Computed values

compound & space group & measured & functional & result \\
\hline
Ac5Mg2AlSi2N10 & P21/m & - & r²SCAN+rVV10 & G 68 GPa; Young's modulus 175 GPa \\
Ta$_{2}$Si (ditantalum silicide) & I4/mcm & density 13.5 g/cm³ (C16, calculated from lattice constants) & DFT-r2SCAN & D$_{calc}$ 13.48 g/cc; atomisation energy per atom 7.47 eV atom⁻¹; D(E$_{F}$) 0.475 per eV per atom \\